Within r2SCAN, an O atom (bonded to 2 Ga and 2 Zn; 3.98 Å from the defect) at an O vacancy (charge 0; the missing O was bonded to 2 In, 1 Ga and 1 Zn; nearest metals In at 1.9 Å, Zn at 2.0 Å, Ga at 2.0 Å, In at 2.1 Å and Zn at 3.3 Å) in amorphous form of InGaZnO$_{4}$ (remark: not checked against measurements; a learned potential made the glass; with the core hole its sign may differ) is found to have an initial-state O 1s binding-energy shift (relative to its element's mean in the defect-free film) of 0.12 eV and an initial-state O 1s binding-energy shift (relative to the same atom without the defect) of 0.11 eV.